A Zn–H defect pair (Zn_Ga–H_i) in GaAs (gallium arsenide) (charge 0, atom: As with 1 Zn at 2.38 Å and 3 Ga at 2.44 Å, 2.4 Å from the defect) was studied in HSE06 ΔSCF on r2SCAN geometries (remark: such values missed their lab check; one k-point can split like atoms by about 0.3 eV), where its EB(As 3d) − EB(As 3d, perfect crystal) equals -0.21 eV.